First-principles data

| crystal | space group | case | method | result |
|---|---|---|---|---|
| Ga5H9 | I4mm | at 1 GPa | GW (G₀W₀@PBEsol) | absorption edge at α = 10 μm⁻¹ 4.290 eV; reflectance (589 nm) 13.31 %; real refractive index (589 nm) 2.149; Im(ñ) at 589 nm 0.000; real refractive index (193 nm) 2.175; Im(ñ) at 193 nm 1.693 |
| Y$_2$Ni$_3$TlGe$_4$ | P$\bar{4}$m2, no. 115 | - | DFT-PBEsol | ΔH$_f$ -0.55 eV/atom |
| tungsten hemiboride | I4/mcm, no. 140 | -1.5% axial strain in the [001] direction | MACE-MPA-0 (machine-learned potential) | strain energy 2.979 meV/atom; σ (uniaxial, tension positive) -5.233 GPa |
| Ca$_2$Co$_3$P | R$\bar{3}$m, no. 166 | - | DFT-PBEsol | average volume per atom 14.2 Å³ per atom |